{"formula": "Ti2RhB2", "sg": "Cmmm, orthorhombic", "xc": "linear response in PBEsol", "total EPC strength": 0.43}
{"formula": "potassium isocyanate", "sg": "R3m, rhombohedral", "xc": "LDA", "cell volume per atom [Å^3/atom]": 17.9}